First-principles data

Compound  System  Theory  Remark  Isotropic ⁶⁷Zn hyperfine coupling a [MHz]  Axial ⁶⁷Zn hyperfine coupling b (A∥ = a + 2b) [MHz]
O1 Zn1  (Al_Zn–Vac_Zn) defect complex, charge +1, spin 1, about Cs symmetry, nucleus: Zn with 4 O at 1.93 to 2.01 Å, 2.01 Å from the atom with the most spin, mean of 2 alike  hybrid DFT (HSE06)  the isotropic part lacks core polarization  -8.94  1.08